crystal, space group, system, functional, remark, result
CuO, P42/mmc, "F substituting for O, 25% F", HSE06 hybrid DFT, -, density of states within about 0.4 eV of the Fermi energy 0.456 states/eV per atom
Hf2Ge, I4/mcm, "Na substituting for Hf, 1 in 16", r2SCAN meta-GGA, -, density of states within about 0.4 eV of the Fermi energy 0.549 states/eV per atom
orthorhombic Hf2MoZn2, #65, "Ti replacing Mo, site fraction 1/7", r2SCAN meta-GGA, -, density of states within about 0.4 eV of the Fermi energy 0.719 states/eV per atom
CaPtAs, P-6m2, -, HSE06 hybrid DFT, doubtful, density of states within about 0.4 eV of the Fermi energy 0.291 states/eV per atom
trigonal Ga3BN2P2, #156, "neutral Ga vacancy (site 2 of 3), 32-atom supercell", HSE06 hybrid DFT, -, density of states within about 0.4 eV of the Fermi energy 0.111 states/eV per atom
orthorhombic Hf3Ni4Si4, #71, "neutral Ni vacancy, 33-atom supercell", DFT-LDA, -, density of states within about 0.4 eV of the Fermi energy 0.408 states/eV per atom
NbPt3, P21/m, "Mn substituting for Pt (site 3 of 4), 1 in 24", DFT (PBEsol), -, density of states within about 0.4 eV of the Fermi energy 0.561 states/eV per atom; spin polarization near E_F -11.52 %; total magnetic moment per cell 3.611 μ_B; largest atomic spin magnetic moment 3.365 μ_B
Ta5Cr, Cmmm, "neutral Ta vacancy (site 1 of 3), 24-atom cell", r2SCAN+rVV10, -, density of states within about 0.4 eV of the Fermi energy 1.155 states/eV per atom